Calculated properties

bare Ir(111), surface Ir atom (bonded to H and 9 Ir; 0.1 Å above the adsorbate-free surface's top heavy atom) beside adsorbed atomic H, coverage 0.98 per nm²; r2SCAN ΔSCF on r2SCAN+rVV10 geometries; Ir 4f7/2 core-electron binding energy (CEBE) from EF on a scale anchored to one measured line: 60.55 eV; Ir 4f7/2 binding energy shift relative to the substrate peak: -0.26 eV; initial-state term of ΔEB(Ir 4f7/2) relative to the substrate line: -0.43 eV; Ir 4f7/2 XPS shift due to final-state effects, measured from the substrate's own peak: 0.17 eV